First-principles data

Ba₃CaMg₂Ge₃ [P2₁/m, No. 11] was studied in PBE, where its magnetic moment equals 0.00 Bohr magnetons per atom.
Cr₃PtN [Pm3̄m, No. 221] was studied in PBEsol, where its mass per unit volume equals 10.92 g/cm³ and its total DOS at the Fermi energy equals 1.01 per eV per atom.
HfFeAs [Pnma, No. 62] was studied in r2SCAN, where its shear modulus equals 77 GPa and its elastic modulus (E) equals 196 GPa.
MnF₂·H₂O [Amm2, No. 38] was studied in r²SCAN+U, where its mass per unit volume equals 3.01 g/cm³ and its energy above the lowest-energy combination of other phases equals 7 meV per atom.
Ac₂MgSe₄ [Pnma, No. 62] was studied in HSE06, where its E_f equals -2.00 eV atom⁻¹.
zinc hexafluorogermanate [R3̄, No. 148] was studied in r2SCAN, where its E_f equals -2.65 eV atom⁻¹.
Within r2SCAN, LaAuO₃ [Pbcm, No. 57] is found to have a magnetic moment of 0.00 Bohr magnetons per atom.
TlHoTe₂ [R3̄m, No. 166] was studied in PBE, where its E_f equals -1.05 eV atom⁻¹.
Within PBE, VP₂O₇ [C2/c, No. 15] is found to have an E_f of -2.18 eV atom⁻¹.
KMgH₂(BH₄) [Cm, No. 8] was studied in HSE06, where its calculated band gap equals 2.90 eV.
BaMg₃Te₄ [Ama2, No. 40] was studied in r²SCAN+rVV10, where its calculated band gap equals 2.60 eV.
Within r²SCAN+U, MnFeO2 [C2/m] is found to have a largest local moment of 4.24 μ_B, a magnetization of 0.00 T and a min(E_non-FM) − E_FM of -59 meV per magnetic atom.
Li3CaMg2Bi3 [Imm2] was studied in HSE06, where its mean atomic volume equals 27.8 Å³/atom.
IrCuGe₄ [I4/mcm, No. 140] was studied in r2SCAN, where its mass per unit volume equals 7.95 g/cm³, its energy above the lowest-energy combination of other phases equals 223 meV per atom, its cohesive energy equals 4.33 eV atom⁻¹ and its total DOS at the Fermi energy equals 0.21 per eV per atom.
VMo(BO₃)₂ [R3̄, No. 148] was studied in r²SCAN+U, where its mean atomic volume equals 9.6 Å³/atom.
Cs7Tl5In2 [Cm] was studied in PBE, where its mass per unit volume equals 4.54 g/cm³, its energy above the lowest-energy combination of other phases equals 29 meV per atom and its cohesive energy equals 1.51 eV atom⁻¹.
rhombohedral AgBiSe2 [R-3m] was studied in PBE, where its mass per unit volume equals 7.80 g/cm³, its energy above the lowest-energy combination of other phases equals 15 meV per atom and its cohesive energy equals 2.84 eV atom⁻¹. Measurements on AgBiSe2 (room-temperature phase, hexagonal, P-3m1) find a density of 7.94 g/cm³ (298 K, X-ray).
Within r2SCAN, Li₂MgS₂ [Cm, No. 8] is found to have a mean atomic volume of 16.6 Å³/atom.
KVBr₃ [P6₃/mmc, No. 194] was studied in r²SCAN linear response, where its θ_CW (linear response) equals -377 K.
Within r²SCAN+rVV10, lead metastannate [R3̄, No. 148] is found to have an E_f of -1.66 eV atom⁻¹.
ErAl₃C₃ [P6₃/mmc, No. 194] was studied in r²SCAN, harmonic, where its r2SCAN-calculated lowest optical vibrational frequency at Γ (minus sign for imaginary modes) equals 38 cm⁻¹, its frequency of the top phonon branch at Γ at the r2SCAN level, ignoring LO-TO splitting equals 848 cm⁻¹, its minimum r2SCAN phonon frequency at cell-doubling zone-boundary points (negative if imaginary) equals -95 cm⁻¹, its largest imaginary phonon frequency (r2SCAN, given as negative, 0 if none) equals -95 cm⁻¹ and its highest r2SCAN phonon frequency equals 858 cm⁻¹.
Rb₂Li₅B₇O₁₄ [Ama2, No. 40] was studied in DD-r²SCANH with spin-orbit coupling, where its E_g^dir − E_g (DD-r2SCANH) equals 0.26 eV.
CrPaTcO₆ [P312, No. 149] was studied in r²SCAN+U, where its mass per unit volume equals 7.32 g/cm³ and its energy above the lowest-energy combination of other phases equals 12 meV per atom.
Cs₂BiPaO₆ [Fm3̄m, No. 225] was studied in HSE06, where its calculated band gap equals 2.19 eV.
MgW₃N₆ [P6₃/mmc, No. 194] was studied in r2SCAN, where its mean atomic volume equals 9.6 Å³/atom.
Sc₂Fe₃Os [P6₃/mmc, No. 194] was studied in r2SCAN, where its mass per unit volume equals 8.20 g/cm³, its energy above the lowest-energy combination of other phases equals 19 meV per atom, its cohesive energy equals 5.29 eV atom⁻¹ and its total DOS at the Fermi energy equals 0.34 per eV per atom.
Within r²SCAN+rVV10, RbTi2OTe2 [P4/mmm] (no spin) is found to have a shear modulus of 32 GPa and an elastic modulus (E) of 81 GPa.
Within r²SCAN+D4, trifluorosilane [C2/m, No. 12] is found to have a mass per unit volume of 1.99 g/cm³ and an energy above the lowest-energy combination of other phases of 8 meV per atom.
Within DD-r²SCANH with spin-orbit coupling, BaHg₂F₆ [P6̄, No. 174] is found to have a calculated band gap of 5.48 eV.
Within HSE06, NaBaSb [P63/mmc] is found to have a calculated smallest direct gap of 1.18 eV.
KNaS [P4/nmm, No. 129] was studied in r2SCAN, where its bulk modulus equals 26 GPa.
CrB₂O₃F₂ [Cmc2₁, No. 36] was studied in HSE06, where its calculated band gap equals 4.35 eV.